Ba4RhO6 (I4/mmm), neutral oxygen monovacancy (VO) (next to 6 Ba), 33 atoms per supercell
functional: HSEsol
remark: doubtful: the run may have ended in a false, metastable or unconverged electronic or spin state
density of states within about 0.4 eV of the Fermi level: 0.228 states/eV per atom

Ba2GaSnAs (P21/m), (010) face, film 4.6 angstroms in thickness
functional: WC
remark: doubtful: it includes the strain energy of another functional's geometry
surface energy: 0.63 J/m2

Pb2TeO5 (C2/m)
functional: AM05
electron effective mass: 0.59 m_e

Rb2PdPtO4 (Amm2), (010) face, film 9.7 angstroms in thickness
functional: DFT-r2SCAN
work function: 3.56 eV